DFT results

SG4 gives Ca2MgO3 [P-3m1] a direction-averaged hole mass mh (harmonic mean) of 0.882 m_e, a GH of 79.69 GPa, a VRH-averaged elastic modulus E of 196.8 GPa, an elastic tensor component C11 of 221.8 GPa and an elastic tensor component C12 of 78.34 GPa.
r²SCAN predicts that As₂Ga₆P₃Sb [P-4m2, tetragonal] has a direction-averaged hole mass mh (harmonic mean) of 0.177 m_e.
HISS predicts that Cu₂I₄Mg [I-42m, tetragonal] has a direction-averaged hole mass mh (harmonic mean) of 0.647 m_e.
SCAN gives Cu2ZnSiSe2Te2 [Fmm2] a direction-averaged hole mass mh (harmonic mean) of 0.199 m_e.
LDA predicts that MgCd4S5 [I-4m2] has a direction-averaged hole mass mh (harmonic mean) of 0.336 m_e.
r²SCAN gives Rb2BiIO6 [Fm-3m] (remark: doubtful: two programs disagree under PBEsol) a direction-averaged hole mass mh (harmonic mean) of 1.337 m_e.
optB88-vdW gives CaMgSe₂ [R3m, rhombohedral] (remark: doubtful) a direction-averaged hole mass mh (harmonic mean) of 1.298 m_e.
PBEsol predicts that GeIn₂O₆Zn [R3, rhombohedral] has a direction-averaged hole mass mh (harmonic mean) of 1.879 m_e, a GH of 59.28 GPa, a VRH-averaged elastic modulus E of 156.6 GPa, an elastic tensor component C11 of 287.6 GPa and an elastic tensor component C12 of 142.9 GPa.
MS2 predicts that Mg3Se2Te [Imm2] has a direction-averaged hole mass mh (harmonic mean) of 0.765 m_e.
HLE17 gives Pb4SSeTe2 [R3m] a direction-averaged hole mass mh (harmonic mean) of 0.229 m_e.
r²SCAN gives CsIrS₂ [R3m, rhombohedral] a direction-averaged hole mass mh (harmonic mean) of 0.933 m_e.
rVV10 gives Bi₃SSbSeTe₄ [Cm, monoclinic] a direction-averaged hole mass mh (harmonic mean) of 0.205 m_e and a highest zone-center phonon frequency of the computed cell of 183.5 cm⁻¹.
r²SCAN gives PbS₄Sr₃ [Pm-3m, cubic] a direction-averaged hole mass mh (harmonic mean) of 0.181 m_e and a PbS–SrS mixing energy (Fm-3m endmembers as reference) of -9.433 meV atom⁻¹.
PBEsol gives C₆PbSi₅ [P-4m2, tetragonal] (remark: doubtful) a direction-averaged hole mass mh (harmonic mean) of 0.799 m_e.
PBEsol gives CdCs₂F₆Zn [Fm-3m, cubic] (remark: doubtful) a direction-averaged hole mass mh (harmonic mean) of 1.068 m_e.
PBEsol predicts that Al₃Ga₂N₅ [R3m, rhombohedral] has a direction-averaged hole mass mh (harmonic mean) of 0.566 m_e, a GH of 113.4 GPa, a VRH-averaged elastic modulus E of 285.4 GPa, an elastic tensor component C11 of 386.6 GPa and an elastic tensor component C12 of 120.2 GPa.